Simulation summary

- TiAlB4 [P6/mmm], -1.5% biaxial strain in the (11-20) plane: r²SCAN strain normal to the (11-20) plane 0.280 %
- VWO2 [R-3m]: GGA-PBEsol formation energy -1.57 eV/atom
- Pb2NiWO6 [C2/m]: CHGNet 0.3.0 (machine-learned potential) shear modulus (Hill average) 35.16 GPa, Young's modulus (Hill average) 97.07 GPa, Poisson's ratio (Hill average) 0.380, longitudinal speed of sound in a polycrystal 4.367 km/s, transverse speed of sound in a polycrystal 1.919 km/s, elastic Debye temperature 273.7 K
- CdZnO2 [I41/amd], at 2.5 GPa: r²SCAN lattice constant a 4.553 Å, lattice constant c 8.801 Å, density 7.637 g/cm³, mean distance to the nearest neighbour 2.089 Å, shortest distance from O to its first shell of neighbours 2.025 Å, longest distance from O to its first shell of neighbours 2.376 Å
- Sc2CoIn8 [P4/mmm]: MACE-MPA-0 (machine-learned potential) volume 22.3 Å³/atom
- K2CdGeSe4 [I-4]: MS-B86bl onset of strong absorption (10 per μm) 2.723 eV, reflectance at 589 nm 20.09 %, refractive index at 589 nm 2.624, extinction coefficient at 589 nm 0.032, refractive index at 193 nm 1.970, extinction coefficient at 193 nm 1.597
- NaYCo4O8 [F-43m], -3% biaxial strain in the (001) plane, other dimensions held: PET-OMat-S (machine-learned potential) energy relative to the unstrained cell 21.28 meV/atom, mean in-plane stress, positive in tension -11.52 GPa
- FeNi4Cd3 [P4/mmm]: MACE-MPA-0 (machine-learned potential) formation energy 0.05 eV/atom
- Ga6N3PAs2 [P3m1]: LDA calculated band gap 0.00 eV
- C12H12Br4CuN2 [P-1], +1.6% biaxial strain in the (100) plane, other dimensions held: rVV10 (remark: doubtful: a missing or small moment may come from starting with too little spin, or none) density of states within about 0.4 eV of the Fermi level 0.092 states/eV per atom
- CuScS2 [P-4m2], on the lattice of CuInS2: GGA-PBEsol onset of strong absorption (10 per μm) 1.999 eV, reflectance at 589 nm 41.13 %, refractive index at 589 nm 4.408, extinction coefficient at 589 nm 0.839, refractive index at 193 nm 1.844, extinction coefficient at 193 nm 1.529
- CuAgAl2S3Te [Cm]: vdW-DF (remark: doubtful: it includes the strain energy of another functional's geometry) formation energy -0.76 eV/atom
- C3H20N4O10 [Fmm2], at 2 GPa: HSE06+D3(BJ) calculated band gap 6.91 eV
- Cs2KRbSe6 [Cm]: HSE06 calculated smallest direct gap 1.871 eV
- Ge2Cd2S3Te [Cm]: PET-MAD-S 1.6 (machine-learned potential) (remark: without LO-TO splitting) highest zone-center phonon 295 cm-1
- Sc4Co3 [R-3m], on the lattice of Sc4Ir3: HSE06 calculated band gap 0.00 eV